| crystal | space group | system | theory | remark | result |
|---|---|---|---|---|---|
| MgAlO(AsO₄) | C2/c | - | DFT-r2SCAN | has imaginary modes | electronic contribution to the dielectric constant 2.99; refractive index (RI) 1.73; birefringence 0.045; reflectance in the transparent region below the gap 0.072; electronic part of the polarisability (α_el) 8.54 Å³ per formula unit; highest polar longitudinal optical phonon frequency 959 1/cm |
| Pb₁₅TiO₁₇ | Pmm2 | at 300 kelvin | r2SCAN+rVV10 | - | cubic force at classical thermal amplitudes (% of harmonic) 18; 4ph percentage of the scattering rate of heat-carrying modes 9 |
| LuCu2O4 | I41/a | - | DFT-r2SCAN | - | energy above hull (E_hull) 0.0 meV/atom; cohesion energy 5.24 eV per atom; ρ 8.26 g/cm3 |
| Li2Ag2TiS4 | I-42m | at 300 K | DFT-r2SCAN | - | median mean free path of heat-carrying phonons 72 nm; κ-weighted median phonon speed 1.9 km s⁻¹; median τ of heat-carrying phonons 31 ps |